We ran GGA-PBEsol on LaCr4Al8 (I4/mmm) and found that its current-weighted electron mean free path at 300 K is 4.0 nm and its magnitude of the current spin polarization is 0.0 %. We ran GGA-PBEsol on EuSi2 (I41/amd) and found that its current-weighted electron mean free path at 300 K is 8.1 nm and its magnitude of the current spin polarization is 0.0 %. When CrPt8 (I4/mmm) is calculated with GGA-PBEsol, the current-weighted electron mean free path at 300 K is 6.0 nm and the current spin polarization (majority spin positive) is -20 %. When hcp Co (P63/mmc) is calculated with GGA-PBEsol, the current-weighted electron mean free path at 300 K is 57 nm and the current spin polarization (majority spin positive) is 85 %. When Fe3Co (P4/mmm) is calculated with GGA-PBEsol, the current-weighted electron mean free path at 300 K is 24 nm and the current spin polarization (majority spin positive) is 77 %. We ran GGA-PBEsol on monoclinic Cr3Se4 (C2/m) and found that its current-weighted electron mean free path at 300 K is 5.3 nm and its current spin polarization (majority spin positive) is 6 %. We ran GGA-PBEsol on Rh2FeAl (Fm-3m) and found that its current-weighted electron mean free path at 300 K is 48 nm and its current spin polarization (majority spin positive) is 96 %. When Cr2TiTe4 (C2/m) is calculated with GGA-PBEsol, the current-weighted electron mean free path at 300 K is 2.8 nm and the current spin polarization (majority spin positive) is 30 %.